{"compound": "clean monoclinic HfO2(-111) slab", "system": "surface Hf atom (bonded to 6 O, and to O of the adsorbate; 1.1 Å below the adsorbate-free surface's top heavy atom; one of 3 alike) beside intact adsorbed W(CO)6, coverage 0.76 per nm²", "method": "HSE06 ΔSCF on r²SCAN+rVV10 geometries", "remark": "its lab check passed, but had no case like this; less sure for a transition metal in a compound", "E_B(Hf 4f7/2) − E_B(substrate Hf 4f7/2) [eV]": 0.21}